Calculated properties

cesium aluminum sulfide CsAlS2 [Fd-3m, No. 227] by DFT-PBE -> formation energy -1.08 eV/atom
ordered CaSn0.5Ge0.5 [Amm2, No. 38] by PET-OMat-S (machine-learned potential) -> formation energy -0.64 eV/atom